orthorhombic YIn5 in Cmmm was studied in r2SCAN, where its E_f equals -0.3 eV per atom.